DFT results

[r²SCAN-D4//ωB97X-D3(BJ)] gas-phase ion-pair formation e⁻ + SiCl3(NHtBu) → SiCl3⁻ + NHtBu⁺ (rearranged) + e⁻ (remark: not checked against measurements): thermochemical onset at 0 K = 6.47 eV